DFT results

Formula & Space group & Method & Hole mass (harmonic mean over directions) [m_e] & Shear modulus (Hill average) [GPa] & Young's modulus (Hill average) [GPa] & Highest zone-centre vibration of the computed cell [cm⁻¹] & Energy of mixing from Ba2CaB2S6 and Ba2CaB2Se6 in the C2/m structure [meV/atom] & Poisson's ratio (Hill average) \\
\hline
Ba2CaB2Se5S & P1 & DFT (PBEsol) & 0.592 & 14.12 & 37.61 & 814.9 & 1.359 & 0.332 \\